H_i in a-In-Ge-O (In:Ge = 5:1), average over sites | DD-PBE0 (remark: a learned potential made the glass; leaves out levels buried in the valence band, so may be too shallow) | filled Kohn-Sham defect level of H relative to the conduction band minimum (CBM) in the -1 charge state: -2.51 eV
interstitial H in amorphous SnO2, mean over sites | DD-PBE0 (remark: a learned potential made the glass; leaves out levels buried in the valence band, so may be too shallow) | filled Kohn-Sham defect level of H relative to the conduction band minimum (CBM) in the -1 charge state: -2.29 eV